DFT results

According to r2SCAN shifted to the HSE06 gap, CsP4N7 (Pnma) has a long-wavelength limit of the optical refractive index n∞ of 1.99, a high-frequency dielectric constant of 3.95, a n at 589 nm of 2.02, a birefringence in the long-wavelength limit of 0.039, a birefringence at 589 nm of 0.042 and a νd of 46. According to r2SCAN, CaZn2Al3 (P6/mmm) has a magnitude of the Zn quadrupole coupling constant of 12.2 MHz, a highest-frequency Zn NQR line of 3.65 MHz, a Vzz at the Al nucleus of 0.25 ×10²¹ V/m², a η of the EFG at Al of 0.10, a magnitude of the Al quadrupole coupling constant of 0.892 MHz and a highest-frequency Al NQR line of 0.267 MHz. According to r2SCAN, CaPtIn3 (I4mm) has a reflectivity at 450 nm of 52 %, a reflectivity at 550 nm of 55 %, a reflectivity at 633 nm of 54 % and a reflectivity at 650 nm of 55 %. At the r2SCAN level, RuIrGaGe (F-43m) shows an elastic stiffness constant C11 of 411 GPa, an elastic stiffness constant C12 of 151 GPa and an elastic stiffness constant C44 of 55.3 GPa. According to r2SCAN+U, SrNiPuO6 (C2/c) has an average Bader volume per Sr atom of 17.6 Å³, an average Bader volume per Ni atom of 7.7 Å³, an average Bader volume per Pu atom of 13.1 Å³ and an average Bader volume per O atom of 14.9 Å³. At the r2SCAN shifted to the HSE06 gap level, alpha-B6O shows a n(E ⊥ c) at 589 nm of 2.39 and a real part of the refractive index for E ∥ c at 589 nm of 2.51. According to r2SCAN, TiMo2Al (F-43m) has a D(EF) of 0.96 per eV per atom. At the r2SCAN level, Ca9Sn3N2 (P-3m1) (remark: metallic, and in good metals electrons carry most of the heat) shows a B/G of 1.56, a longitudinal sound velocity vL of 4.88 km s⁻¹, a vt of 2.87 km s⁻¹, a vm of 3.19 km s⁻¹, a Debye characteristic temperature of 321 K and a κL,min of 0.68 W/(m K). At the r2SCAN+rVV10 level, GdZrSb (I4/mmm) shows an imaginary part of the interband dielectric function at 0.5 eV of 35, an imaginary part of the interband dielectric function at 0.75 eV of 32, an imaginary part of the interband dielectric function at 1 eV of 23, an imaginary part of the interband dielectric function at 1.25 eV of 21, an imaginary part of the interband dielectric function at 1.5 eV of 17 and an imaginary part of the interband dielectric function at 2 eV of 13. At the r2SCAN level, BaNd2PdO5 (P4/mbm) shows an effective mass of conduction electrons within the a–b plane of 3.3 m_e and a c-axis electron effective mass of 3.3 m_e. At the r2SCAN level, ZnC2O4 (P21/c) shows an average Bader volume per Zn atom of 9.4 Å³, an average Bader volume per C atom of 3.8 Å³ and an average Bader volume per O atom of 13.9 Å³. At the r2SCAN level, ScPt2Ga (Cmcm) shows a PDOS(EF) of scandium 3d orbitals per eV per atom of Sc of 0.69, a PDOS(EF) of platinum 5d orbitals per eV per atom of Pt of 0.18, a PDOS(EF) of gallium 4s orbitals per eV per atom of Ga of 0.066 and a PDOS(EF) of gallium 4p orbitals per eV per atom of Ga of 0.48.